Simulation summary

PBEsol gives AlB2P3 (P3m1, no. 156) a lowest ω_opt(Γ) (< 0 if imaginary) of 110.1 cm⁻¹.
PBEsol gives Rb2YScSe4 (P2/m, no. 10) a lowest ω_opt(Γ) (< 0 if imaginary) of 58.78 cm⁻¹, an average high-frequency dielectric constant of 6.161 and a static refractive index n(0) averaged over directions of 2.482.
PET-OMAD-S (machine-learned potential) predicts that RuAl2 (I4/mmm, no. 139) (uniaxial strain ∥ [001]: +0.75%) has a lowest ω_opt(Γ) (< 0 if imaginary) of 231.8 cm⁻¹.
HSE06 gives ordered In0.25Ga0.25Al0.5Sb (I-4, no. 82) a lowest ω_opt(Γ) (< 0 if imaginary) of 57.81 cm⁻¹.
PBEsol gives HgIn2PbBr4 (C2/m, no. 12) a lowest ω_opt(Γ) (< 0 if imaginary) of 16.68 cm⁻¹.
optB88-vdW gives AsSeCl (P21/m, no. 11) a lowest ω_opt(Γ) (< 0 if imaginary) of 64.37 cm⁻¹.
r2SCAN+D3(BJ) predicts that rock-salt MgSe (Fm-3m) (+1.2% uniaxial strain along [001]) has a lowest ω_opt(Γ) (< 0 if imaginary) of 169.3 cm⁻¹, an average high-frequency dielectric constant of 5.757, a static refractive index n(0) averaged over directions of 2.399 and a signed birefringence (nε − nω) of 0.008. Experiment gives unstrained MgSe (rock salt, Fm-3m) a refractive index of 2.44 (at 589 nm). Experiment gives unstrained MgSe (rock-salt, Fm-3m) an electronic permittivity of 5.95.
PBEsol predicts that AlB3N4 (P-43m, no. 215) (uniaxial strain ∥ [111]: +3%) has a lowest ω_opt(Γ) (< 0 if imaginary) of 449.3 cm⁻¹, a Tr(κL)/3 at 300 K of 101.9 W/m-K, a lattice thermal conductivity perpendicular to the c axis at 300 K of 106.9 W/m-K, a lattice thermal conductivity κL along c at 300 K of 91.94 W/m-K and a mean phonon thermal conductivity κph at 300 K, excluding phonon-isotope scattering of 106.5 W/m-K.